Calculated properties

Formula	System	Theory	Remark	Result
MeOH adsorbed on AlN(10-10), with one OH on each top Al and one H on each top N	coverage 1.08 × 10¹⁴ cm⁻², molecular state	RPBE-D3//r2SCAN+rVV10	not checked against measurements; the surface is metastable, as it has a lower form	adsorption energy E_ads (negative = exothermic) -0.56 eV
SiMe3(NHSiMe3) adsorbed on Si(110), with one H on each top Si atom	coverage 0.80 per nm², intact	RPBE-D3//r2SCAN+rVV10	not checked against measurements	adsorption energy E_ads (negative = exothermic) -0.47 eV
atomically adsorbed iodine on Br-covered NbSi2(10-12) (Si-terminated, initial Br coverage 6.5 per nm²)	A = 1.53 nm²	r2SCAN+rVV10//rev-vdW-DF2	the same calculation in rev-vdW-DF2 missed its lab check on clean surfaces; the surface itself rearranges	E_ads (negative if bound) -1.91 eV; ΔΔE_ads vs. clean surface (positive = weaker binding) 0.97 eV
CH3C(CH3)C(CH3)CH3 adsorbed on the Al/Ru-terminated RuAl(110) surface	-	RPBE//rev-vdW-DF2	the same calculation in rev-vdW-DF2 missed its lab check	E_ads (negative if bound) 0.38 eV; formation energy ΔEf with respect to gaseous CH4 and H2 5.62 eV